Calculated properties

HSE06 on r²SCAN geometries predicts that an O atom (bonded to 1 In, 1 Ga and 2 Zn; 2.82 Å from the defect) (the lower in coupling of 2 such) at an O vacancy holding one H (charge -1; as H on metal; the missing O was bonded to 1 In, 1 Ga and 2 Zn; nearest metals Ga at 1.2 Å, Ga at 1.7 Å, Ga at 2.8 Å, Zn at 3.0 Å and In at 3.3 Å) in amorphous InGaZnO4 (cooled at 3 K/ps) (remark: such values missed their lab check; a learned potential made the glass; it may ionize in a larger cell; metals trap two of the electrons, and in HSE06 such forms are almost never as stable as charge +1; the sign means little, as η is near 1) has an electric quadrupole coupling constant C_Q of the O-17 nucleus of -1.48 MHz.